| crystal | space group | system | method | remark | number of unpaired electrons per defect of charge +3 | number of unpaired electrons per defect of charge +2 | number of unpaired electrons per defect of charge +1 | μ_W in the PAW sphere at defect charge state q = +3 [Bohr magnetons] | μ_W in the PAW sphere at defect charge state q = +2 [Bohr magnetons] | μ_W in the PAW sphere at defect charge state q = +1 [Bohr magnetons] |
|---|---|---|---|---|---|---|---|---|---|---|
| wurtzite cadmium sulphide | P63mc | W interstitial | r2SCAN+rVV10 | the spin is unsure; a lower state may be missing | 3 | 2 | 3 | 2.47 | 1.79 | 2.28 |